First-principles data

[rev-vdW-DF2] CH3CHC adsorbed on Ir(111) (remark: this method missed its lab check): formation energy (reference species: CH₄(g), H₂(g)) = 1.74 eV
[r²SCAN+rVV10//rev-vdW-DF2] CCHC adsorbed on the Si-terminated TiSi(210) surface (b < c < a) (remark: the same calculation in rev-vdW-DF2 missed its lab check): formation energy (reference species: CH₄(g), H₂(g)) = 4.63 eV
[DD-PBE0] substitutional fluorine impurity (F_O) in amorphous InGaZnO₄, at an O site originally bonded to Zn at 1.97 Å, In at 2.06 Å, In at 2.20 Å, In at 2.21 Å, Fermi level at the conduction band minimum, against ½F2 and ½O2 (remark: a learned potential made the glass; not checked against measurements; one site in one model): ΔE_f (charge +1) = 0.03 eV
[DFT-r2SCAN] an O vacancy near the interface of amorphous Al2O3 on amorphous InGa3Zn2O8, 3.2 Å into the amorphous Al2O3 from interface 1, at a site bonded to 4 Al, Fermi level at the VBM of amorphous InGa3Zn2O8, against O2 molecules (remark: one site in one model; a lower structure may be missing; not checked against measurements): ΔE_f, charge state +2 = 0.46 eV